Calculated properties

| crystal | space group | case | functional | remark | result |
|---|---|---|---|---|---|
| tetragonal BaNi2As2 (101) surface | I4/mmm | top layer As, then Ni | DFT (r2SCAN) | - | surface energy σ 0.7 J m-2 |
| monoclinic Cu2ZnGeTe3S | Cm | F_S, in the growth that favours it most | r²SCAN+rVV10 with HSE06 band edges | - | defect formation energy at the valence band maximum (q = -1) 1.63 eV |
| tetragonal CuGa2AsS2 | I-4m2 | Co_Cu | r²SCAN with HSE06 band edges | further charges may be stable | number of unpaired electrons (q = +1) 3; number of unpaired electrons (q = 0) 2 |
| orthorhombic ZnSiO3 (100) surface | Ibam | top layer half a layer of Zn, then 2 O | DFT (r2SCAN) | - | outward shift δz of outer Zn atoms with respect to mid-slab -0.99 angstrom |
| anatase TiO2 | - | (Mg_Ti–H_i) defect complex | hybrid DFT (HSE06) | the host may rearrange around Mg_Ti–H_i(+1) | Eb (Mg_Ti[0] + H_i[+1] -> (Mg_Ti-H_i)[+1], isolated defects minus complex) 0.21 eV |
| monoclinic AgSiF5 (010) surface | C2/c | top layer 2 F, then Ag, from the bulk band edges | hybrid DFT (HSE06) | - | electron affinity χ 3.2 eV |
| AgAl3As2Te2 | P-4m2 | As on Al's site, site 2f at 0.5 0.5 0.28 | r²SCAN+rVV10 with HSE06 band edges | further charges may be stable | E_ZPL (hole capture, initial charge -2) 1.11 eV; E_rel (h⁺ capture at q = -2) 0.31 eV; free-to-bound emission peak (radiative hole capture, initial q = -2) 0.80 eV; spectral width of the emission at T = 300 K (h⁺ capture, initial q = -2) 0.30 eV |
| triclinic yttrium copper oxide Y3CuO6 (1-10) surface | P-1 | top layer O, then O and O | DFT (r2SCAN) | - | filled surface-state position with respect to the VB maximum 0.20 eV; mean of the two principal surface stresses (tension positive) 1.5 N/m |
| GaAlN2 | Pmc21 | - | DFT (r2SCAN) | - | nearest-neighbour bond length d(Al–N) 1.89 angstrom; nearest-neighbour bond length d(Ga–N) 1.94 angstrom |
| orthorhombic silver bismuth indium sulfide AgBi2InS5 | Cmc2_1 | Bi_Ag, in the growth that favours it most | r²SCAN with HSE06 band edges | - | formation energy (EF = Eg/2) 0.65 eV |
| hexagonal gadolinium platinum phosphide GdPtP | P-6m2 | V_Pt[0], Pt-rich | DFT (r2SCAN) | - | formation enthalpy 1.8 eV |
| CaAl2Si2-type BaCd2As2 | - | O_As, in the growth that favours it most | r²SCAN+rVV10 with HSE06 band edges | further charges may be stable | defect formation energy at the valence band maximum (q = +1) 1.30 eV; defect formation energy at the valence band maximum (q = 0) 1.92 eV; defect formation energy at the valence band maximum (q = -1) 2.36 eV |
| tetragonal BeCdSi2P4 | I-4 | Dy_Cd, in the growth that favours it most | r²SCAN with HSE06 band edges | - | defect formation energy at the valence band maximum (q = +1) 1.08 eV; defect formation energy at the valence band maximum (q = 0) 2.89 eV; defect formation energy at the valence band maximum (q = -1) 5.17 eV; defect formation energy at the valence band maximum (q = -2) 7.59 eV |
| trigonal Mg-Pd-Sn compound Mg2Pd3Sn (10-10) surface | P-3m1 | top layer MgPd, then PdSn | DFT (r2SCAN) | - | electron work function 3.8 eV |
| hexagonal lanthanum beryllium vanadium sulfide La3BeVS7 (10-10) surface | P6_3 | top layer La, then S, S and BeS, from the bulk band edges | DFT (r2SCAN) | - | electron affinity χ 2.3 eV |
| SrZr(BO3)2 | R-3 | (01-12) surface, ending in O over B, O, O and SrZr, from the bulk band edges | DFT (r2SCAN) | - | VBM depth below vacuum 7.7 eV |